We ran r2SCAN+rVV10 on Li2Sn2S3 (C2/m) and found that its peak separation of the ¹¹⁹Sn quadrupole doublet is 1.34 mm/s.
We ran r2SCAN+rVV10 on Sn₂Sc₂Ca₂O (I4/mmm, #139) and found that its peak separation of the ¹¹⁹Sn quadrupole doublet is 0.14 mm/s.
We ran r2SCAN+rVV10 on L12 SnPt₃ and found that its peak separation of the ¹¹⁹Sn quadrupole doublet is 0.00 mm/s.
We ran r2SCAN+rVV10 on BiSnZnSb (R3m, #160) and found that its peak separation of the ¹¹⁹Sn quadrupole doublet is 0.71 mm/s.
We ran r2SCAN+rVV10 on Rb2SnAs2O6 (P-3m1) and found that its peak separation of the ¹¹⁹Sn quadrupole doublet is 0.05 mm/s.